DFT results

Crystal; Space group; Method; Remark; Result
RhFe3Zr2; P6_3/mmc; r2SCAN; -; volume per atom 15 Å3/atom
InGaCrF6; C2; HSE06; -; calculated direct band gap 3.73 eV
AgPd7P2; I4/mmm; r2SCAN; -; formation energy per atom -0.4 eV/atom
MnCaF4; I4/mcm; r2SCAN+U; -; calculated energy band gap 4.5 eV
cobalt cyanamide (CoCN2); P6_3/mmc; r2SCAN; -; "EFG V_zz (N) 1.54 ×10²¹ V/m²; η_Q(N) 0.00; abs(C_Q) for N 0.759 MHz; maximum nitrogen nuclear quadrupole resonance (NQR) frequency 0.570 MHz"
Sr2NiPd4Ge3; P-4m2; r2SCAN; -; "abs(C_Q) for Ni 5.74 MHz; maximum nickel nuclear quadrupole resonance (NQR) frequency 3.13 MHz"
Eu2O5C; Cmcm; r2SCAN; -; magnetic moment per atom 1.5 μ_B/atom
PdRhNiZr; Pmmm; r2SCAN; -; "average Bader volume of Zr 12.1 Å3; average Bader volume of Ni 12.8 Å3; average Bader volume of Rh 17.2 Å3; average Bader volume of Pd 16.8 Å3"
SnGa2Co2; P-3m1; r2SCAN; metallic, and in good metals electrons carry most of the heat; "bulk/shear modulus ratio 1.96; longitudinal wave velocity 5.01 km/s; transverse sound velocity 2.76 km/s; mean sound speed 3.08 km/s; Debye temperature T_D 372 K; minimum lattice contribution to the thermal conductivity 0.97 W/(m·K)"
Ti2ZrScSb2; I4mm; r2SCAN; -; "average Bader charge of Sc 1.44 e; average Bader charge of Zr 1.15 e; average Bader charge of Ti 0.69 e; average Bader charge of Sb -1.98 e"
Sr2Pb2GdCu3O8; P4/mmm; r2SCAN+U; -; largest on-site spin moment (sphere-integrated) 6.89 Bohr magnetons
ZrTiCu2; Fm-3m; r2SCAN; -; "reflectance dip wavelength 510 nm; reflectance at the local minimum of the reflection spectrum 35 %"